Crystal, System, Theory, Remark, Result
"loss of one F atom from adsorbed AlFI to the surface, forming AlI* and F*, on Al-terminated NiAl(100)", -, optB88-vdW//rev-vdW-DF2, this method puts whole depositions too far uphill, "energy change of the surface reaction, each species adsorbed on its own -0.46 eV"
surface reaction HCOOH(ad) → COOH(ad) + H(ad) on ethylbenzene-modified Ru(10-15) (1.8 molecules nm⁻²), "1.69 nm² cell, PhEt: ethylbenzene", optB88-vdW//rev-vdW-DF2, not checked against measurements; an adsorbed state may be short-lived, "energy change of the surface reaction, each species adsorbed on its own -0.61 eV"
CF3C(O)O* → CF3CO* + O* on Rh(100), -, r2SCAN+rVV10//rev-vdW-DF2, not checked against measurements, "energy change of the surface reaction, each species adsorbed on its own -0.44 eV"
*CH3 → *CH2 + *H on the Al/Ru-terminated RuAl(110) facet, -, optB88-vdW//rev-vdW-DF2, not checked against measurements, "energy change of the surface reaction, each species adsorbed on its own -0.24 eV"
otherwise clean (10-10)-oriented InN surface, "reaction NH2* + H* → NH* + H2(g) (elimination from an adsorbed fragment; the group's H leaves with the other site's H, and its N atom bonds to that site) at two bonded surface atoms (In-NH2 and N-H), 1.61 nm² cell", rev-vdW-DF2//r2SCAN+rVV10, not checked against measurements; the surface rearranged as it relaxed, "reaction energy including product desorption 3.37 eV; reaction energy ΔE before by-product desorption, products adsorbed 3.30 eV; ΔE_des of the gaseous product 0.07 eV"
the reaction cyclo[C(O)CH2CH2CCHCH2CH2CH]* + O* → cyclo[C(O)CCH2CH2CHCCH2CH2]* + OH* on Pt(111), -, RPBE//rev-vdW-DF2, not checked against measurements, "energy change of the surface reaction, each species adsorbed on its own -0.02 eV"
glassy La2O3, "reaction La-O + CH3OH → La-OCH3 + H-O of one molecule with one La-O bond, at one 2.36 Å bond picked for a low transition state, with the attacked La bonded to 6 O, and the leaving O to 4 La at angles of 98°, 102° and 103° to the bond", PBE0-D3(BJ) on r2SCAN+rVV10 geometries, the same calculation in r2SCAN+rVV10 missed its lab check on reaction energies; a learned potential made the glass; other bonds change too; the search is unsure in glasses with a metal; the molecule falls apart with no barrier; the attacked bond doesn't fully break, reaction energy relative to the gas-phase molecule and the pristine glass (negative = exothermic) -1.05 eV
H-free a-SiO_xC_y with 9 at.% C (cell composition Si42C10O64), "reaction Si-C + CH3OH → Si-OCH3 + H-C of one molecule with one Si-C bond, mean over 3 typical bonds", r2SCAN+rVV10, this method missed its lab check on reaction energies; the glass is a bond-switching model, reaction energy relative to the gas-phase molecule and the pristine glass (negative = exothermic) 0.68 eV
reaction CH3CH2I* → C2H5* + I* on Mo(110) with 1.1 toluene per nm² preadsorbed, 1.75 nm² cell, RPBE//rev-vdW-DF2, not checked against measurements, "energy change of the surface reaction, each species adsorbed on its own -1.70 eV"
CO* → C* + O* on CO-precovered Ir(211) (9.1 CO/nm²), 1.09 nm² cell, rev-vdW-DF2, not checked against measurements, "energy change of the surface reaction, each species adsorbed on its own 1.63 eV"
glassy Si2N2O, "reaction Si-O + H2S → Si-SH + H-O of one molecule with one Si-O bond, at one 1.63 Å bond picked for a low transition state, with the attacked Si bonded to 3 O and 1 N, and the leaving O to 2 Si at an angle of 122° to the bond", r2SCAN+rVV10, this method missed its lab check on reaction energies; a learned potential made the glass; the attacked bond doesn't fully break, reaction energy relative to the gas-phase molecule and the pristine glass (negative = exothermic) 0.27 eV
reaction Al(CH3CH(CH2)CH3)2(iPr-amd)* → Al(CH3CH(CH2)CH3)(iPr-amd)* + CH3CH(CH2)CH3* on Al/Cu-terminated θ-CuAl2(101), "iPr-amd: N,N'-diisopropylacetamidinate", r2SCAN+rVV10//rev-vdW-DF2, this method puts whole depositions too far uphill, "energy change of the surface reaction, each species adsorbed on its own -0.92 eV"
amorphous As2Se3, "reaction As-As + H2 → As-H + H-As of one molecule with one As-As bond, mean over 2 typical bonds", r2SCAN on r2SCAN+rVV10 geometries, the same calculation in r2SCAN+rVV10 missed its lab check on reaction energies; a learned potential made the glass; many such bonds gave no path, reaction energy relative to the gas-phase molecule and the pristine glass (negative = exothermic) 0.60 eV
decomposition of adsorbed SiH2(CH3)2 to adsorbed SiH2CH3 and adsorbed CH3 on the W(110) surface, -, RPBE//rev-vdW-DF2, not checked against measurements, "energy change of the surface reaction, each species adsorbed on its own -0.55 eV"
amorphous SiO2 with one OH group per six Si atoms (Si36O75H6 model), "reaction Si-OH + HBr → Si-Br + H2O of one molecule with one Si-OH bond, mean over 3 typical bonds", r2SCAN+rVV10, this method missed its lab check on reaction energies; the glass is a bond-switching model; at some sites it includes a lasting rearrangement of the glass, "net reaction energy (zero at infinitely separated molecule and glass, byproduct evolved as free gas, exothermic negative) 0.53 eV"
*HfI3 → *HfI2 + *I on the Hf/N-terminated HfN(100) facet, -, RPBE//rev-vdW-DF2, this method puts whole depositions too far uphill, "energy change of the surface reaction, each species adsorbed on its own -0.28 eV"
H loss from adsorbed CH2CHCH2 to give CH2CHCH* and H* on the Al/Rh termination of RhAl(110) after preadsorption of 4.0 Al(CH3)/nm², 1.01 nm² cell, rev-vdW-DF2, not checked against measurements, "energy change of the surface reaction, each species adsorbed on its own 0.56 eV"
I loss from adsorbed SiH2I2 to give SiH2I* and I* on the Co/Si termination of CoSi(100) after preadsorption of 3.4 CO/nm², 1.17 nm² cell, rev-vdW-DF2, not checked against measurements; an adsorbed state may be short-lived, "energy change of the surface reaction, each species adsorbed on its own -0.77 eV"
clean AlN(000-1)-2×2 with Al adatoms, "reaction GaCl3(g) → GaCl2* + Cl* (dissociative adsorption; GaCl2 goes to the N rest atom and Cl to the Al adatom) at an adatom and the nearest rest atom (bare Al and bare N), 1.00 nm² cell", HSE06-D3(BJ)//r2SCAN+rVV10, not checked against measurements; other bonds change too, reaction energy relative to the separated reactants -5.10 eV
Si2H6* dissociation to 2 SiH3* on NiSi(111) (mixed Ni/Si termination) with a CO coverage of 8.6 nm⁻², 1.16 nm² cell, rev-vdW-DF2, "not checked against measurements; the surface itself rearranges; the layer rearranges into a higher form than its reference, and a lower one may exist", "energy change of the surface reaction, each species adsorbed on its own -0.59 eV"
Ge(110) with a single hydrogen atom chemisorbed on each first-layer germanium atom, "etch step (*Ge)(*GeH)GeF2 + HF(g) + H2O(g) → (*GeH)GeF3 + *GeH + H2O(g) (HF breaking the Ge-Ge back bond, with H2O as the proton's relay; once the site has reacted with 1 HF), 1.36 nm² cell", HSE06-D3(BJ)//r2SCAN+rVV10, not checked against measurements; other bonds change too, reaction energy from separated reactants to separated products 0.86 eV; energy change on forming the adsorbed products from the separated reactants 0.57 eV
the reaction NiN* → Ni* + N* on Al-terminated Ni2Al3(10-11), -, r2SCAN+rVV10//rev-vdW-DF2, this method puts whole depositions too far uphill, "energy change of the surface reaction, each species adsorbed on its own -1.83 eV"
otherwise H-passivated 3C-SiC(001)-2×1, "reaction SiHCl(g) → SiHCl* (addition to dangling bonds; one Si atom bonds to the bare site) at a bare Si atom, a neighbouring Si bears H, 1.52 nm² cell", RPBE//r2SCAN+rVV10, not checked against measurements, reaction energy relative to the separated reactants -1.57 eV
MgF2(110), "ligand transfer F* + HBr → Br* + HF, which hands Br to a top Mg atom (originally bonded to 5 F), 1.58 nm² cell", ωB97M-V//r2SCAN+rVV10, not checked against measurements; the ligand ends on another atom, reaction energy from the separated reactants to the separated products 0.35 eV
*SiI3OCH(CH3)2 → *SiI2OCH(CH3)2 + *I on the Si/Ti-terminated Ti5Si3(0001) facet, -, rev-vdW-DF2, not checked against measurements; the program warned about an electronic state; an adsorbate has partly split, "energy change of the surface reaction, each species adsorbed on its own -2.37 eV"
"OH-terminated α-cristobalite SiO2(101), 4.9 single SiOH/nm²", "reaction O-SiH2(NHtBu)* + OH → O-SiH(NHtBu)(OH)* + H (ligand's substitution by a radical; following O-H* + SiH2(NHtBu)2 → O-SiH2(NHtBu)* + tBuNH2; the grafted Si is bonded to one O of the surface), 1.63 nm² cell", ωB97M-V//r2SCAN+rVV10, not checked against measurements; other bonds change too, reaction energy from separated reactants to separated products -0.16 eV
reaction Ta(NH3)Cp(CO)3* → Ta(NH3)Cp(CO)2* + CO* on N-terminated ε-TaN(10-11), -, r2SCAN+rVV10//rev-vdW-DF2, this method puts whole depositions too far uphill; a bond is so stretched that an adsorbate may be little more than its pieces; a pose with a barely broken bond is lower, "energy change of the surface reaction, each species adsorbed on its own -0.99 eV"
"elementary step AlI2(ads) + CuI(ads) → AlI3(ads) + Cu(ads) on η2-CuAl(001) (Al/Cu termination, axes b < c < a)", -, r2SCAN+rVV10//rev-vdW-DF2, this method puts whole depositions too far uphill, "energy change of the surface reaction, each species adsorbed on its own 0.53 eV"
glassy Al3O3N, "reaction Al-N + NH3 → Al-NH2 + H-N of one molecule with one Al-N bond, at one 2.04 Å bond picked as typical, with the attacked Al bonded to 4 O and 1 N, and the leaving N to 4 Al at angles of 108°, 117° and 124° to the bond", r2SCAN+rVV10, this method missed its lab check on reaction energies; a learned potential made the glass; other bonds change too; the search is unsure in glasses with a metal; the molecule splits at another bond first, reaction energy relative to the gas-phase molecule and the pristine glass (negative = exothermic) 1.79 eV
*CH3CH2CCHCHCHCH → *CH3CH2CCHCCHCH + *H on the Co/Si-terminated CoSi2(110) facet, -, optB88-vdW//rev-vdW-DF2, not checked against measurements, "energy change of the surface reaction, each species adsorbed on its own -0.81 eV"
glassy Zn2SiO4, "reaction Si-O + HCl → Si-Cl + H-O of one molecule with one Si-O bond, at one 1.66 Å bond picked for a low transition state and for a low product, with the attacked Si bonded to 4 O, and the leaving O to 1 Si and 2 Zn at angles of 125° and 130° to the bond", PBE0-D3(BJ) on r2SCAN+rVV10 geometries, the same calculation in r2SCAN+rVV10 missed its lab check on reaction energies; a learned potential made the glass; other bonds change too; the search is unsure in glasses with a metal; the molecule splits at another bond first, reaction energy relative to the gas-phase molecule and the pristine glass (negative = exothermic) -0.37 eV
reaction OH* → H* + O* on Si-terminated Mo3Si(110) precovered with 17.7 Si per nm², 1.35 nm² cell, RPBE//rev-vdW-DF2, not checked against measurements; the surface itself rearranges; the layer rearranges into a lower form than its reference; the search may have missed a lower arrangement of the layer, "energy change of the surface reaction, each species adsorbed on its own -0.59 eV"